DFT results

cubic SrCaMgZn (space group F-43m) by r2SCAN -> states at the Fermi level 0.79 per eV per atom
Fe4Rh5Pt (space group P4/mmm) by r2SCAN -> sizes of spin moments (with spin-orbit coupling, Fe) 3.40 μB, sizes of spin moments (with spin-orbit coupling, Rh) 1.07 μB, sizes of spin moments (with spin-orbit coupling, Pt) 0.35 μB, net spin moment (with spin-orbit coupling) 18.88 μB per formula unit
tetragonal Cs2BaP4O12 (space group I-4) by r²SCAN shifted to the HSE06 gap -> refractive index at 589 nm (across c) 1.56, refractive index at 589 nm (along c) 1.58
monoclinic Tl2C2O4 (space group P2_1/c) by r²SCAN shifted to the HSE06 gap -> refractive index at long wavelengths 1.97, electronic permittivity 3.90, refractive index at 589 nm 2.04, birefringence at long wavelengths 0.241, birefringence at 589 nm 0.270, Abbe number 22
4H-AlN by r2SCAN -> shear modulus 133 GPa, Young's modulus 329 GPa, Poisson ratio 0.24, density 3.27 g/cm³, hydrostatic bulk modulus 210 GPa, universal anisotropy index 0.11; vs observed: AlN (hexagonal, P63mc): Young's modulus = 350 GPa (ceramic, approximate), Poisson's ratio = 0.25 (ceramic); AlN (wurtzite, P63mc): shear modulus = 154 GPa (single crystal, indentation), density = 3.3 g/cm³ (298 K), bulk modulus = 210 GPa (derived from measured elastic constants)
monoclinic KEu(SeO3)2 (space group C2/c) by r2SCAN -> volume 16.3 Å³/atom
monoclinic Ca3Pd4Bi2 (space group C2/m) by r2SCAN -> absorption of a small sphere in water (400 to 700 nm) 21 μm²/μm³, absorption of a small sphere in water (700 to 1350 nm) 5.2 μm²/μm³
tetragonal Ba2MgO2Cl2 (space group I4/mmm) by r2SCAN -> electron mass (in the ab plane) 0.44 m_e, electron mass (along c) 0.80 m_e
rhombohedral Pb4HgF10 (space group R-3m) by r²SCAN shifted to the HSE06 gap -> refractive index at 589 nm (across c) 1.83, refractive index at 589 nm (along c) 1.84
hexagonal YRh3Sn2 (space group P6/mmm) by r2SCAN -> interband ε2 (3 eV) 7.7, interband ε2 (5 eV) 6.7
orthorhombic Ba3Se2S (space group Immm) by r²SCAN+rVV10 -> elastic constant (C44) 16.7 GPa, elastic constant (C55) 41.8 GPa, elastic constant (C66) 16.8 GPa
La2C2O (space group C2/c) by r2SCAN -> elastic constant (C44) 28.7 GPa, elastic constant (C55) 36.7 GPa, elastic constant (C66) 33.6 GPa, elastic constant (C15) 11.9 GPa, elastic constant (C25) 14.2 GPa, elastic constant (C35) 2.3 GPa
RbScP2S7 (space group C2) by r²SCAN+SOC -> valence spin splitting 0.00 meV, conduction spin splitting 1 meV
tetragonal Ca2MnAu4Ga3 (space group P-4m2) by r2SCAN -> plasma frequency 3.59 eV, rms Fermi velocity 5.06 ×10⁵ m/s, resistivity times mean free path 21.0 ×10⁻¹⁶ Ω m², lowest plasma frequency 2.36 eV, highest plasma frequency 4.07 eV, resistivity times mean free path along best axis 16.8 ×10⁻¹⁶ Ω m²
C32H16Cl2GeN8 (space group P-1) by r²SCAN+rVV10 -> distance to the next valence band 1.11 eV
orthorhombic PrGaO3 (space group Pnma) by r2SCAN (remark: 4f levels left out) -> calculated band gap 4.50 eV
triclinic SrPb2CrF8 (space group P-1) by r²SCAN+U -> site moments (Cr) 3.06 μB
monoclinic ScB3O6 (space group C2) by r2SCAN -> bulk modulus 80 GPa
monoclinic RbMgInAs2 (space group C2/m) by r²SCAN+rVV10 shifted to the HSE06 gap -> refractive index at 589 nm (at 21° from c) 2.90, refractive index at 589 nm (along b) 3.18, refractive index at 589 nm (at 30° from a) 3.26
monoclinic BaErAgS3 (space group C2/m) by r2SCAN -> formation energy -1.89 eV/atom
cubic HfPdZn2 (space group F-43m) by r2SCAN -> mean Bader basin volume (Hf) 13.8 Å³, mean Bader basin volume (Pd) 20.2 Å³, mean Bader basin volume (Zn) 14.6 Å³
orthorhombic La4PtSn3 (space group Pmm2) by r2SCAN -> net spin moment (with spin-orbit coupling) 0.50 μB per formula unit
thortveitite-type Mn2As2O7 by r²SCAN+U -> net magnetic moment 0.00 μB/atom
monoclinic Cu2CdSiSe3S (space group Cm) by r2SCAN -> band centre from the valence band top (filled shells, Se 4p) -3.65 eV, electrons per atom (filled shells, S 3p) 4.9, band centre from the valence band top (filled shells, S 3p) -4.30 eV